{"compound": "PtPd3", "space_group": "I4/mmm", "method": "r²SCAN+SOC", "N(E) within ~0.2 eV of EF [states/eV per atom]": 1.751, "mean Fermi speed [10⁵ m/s]": 2.459}
{"compound": "Sc2Co3Si", "space_group": "P63/mmc", "system": "(10-10) surface plane, film thickness 12.9 Å", "method": "HISS", "calculated band gap [eV]": 0.0}